DFT results

## Ca2Ni3O8 (space group C2/m, #12)
Boltzmann equation in r²SCAN results
relative coherence contribution to the lattice thermal conductivity at 300 K (BTE, r2SCAN): 1.24 %
κph anisotropy ratio (max/min, 300 K, r2SCAN-BTE): 1.60
r2SCAN phonon thermal conductivity κph in the direction of poorest heat conduction at 300 K: 14.5 W m-1 K-1
mean relative phonon linewidth at 300 K (BTE, r2SCAN): 0.66 %
orientation-averaged phonon thermal conductivity at 300 K from r²SCAN Boltzmann transport calculations: 19.42 W m-1 K-1

## chalcopyrite magnesium silicon arsenide
Boltzmann equation in r²SCAN results
relative coherence contribution to the lattice thermal conductivity at 300 K (BTE, r2SCAN): 0.61 %
κph anisotropy ratio (max/min, 300 K, r2SCAN-BTE): 1.02
r2SCAN BTE phonon thermal conductivity κph in the direction of poorest heat conduction at 300 K: 20.92 W m-1 K-1
mean relative phonon linewidth at 300 K (BTE, r2SCAN): 0.53 %
κl,avg at T = 300 K (r²SCAN): 21.1 W m-1 K-1